First-principles data

[PBE0-D3(BJ)//ωB97X-D3(BJ)] Ru(NH2)Cl3 + NH3 → Ru(NH2)2Cl2 + HCl (gas-phase protonolysis) (remark: the same calculation in ωB97M-V missed its lab check on activation energies; the saddle lies below the separated products): ΔH‡(298 K) relative to separated reactants on the singlet surface = -1.0 kJ mol⁻¹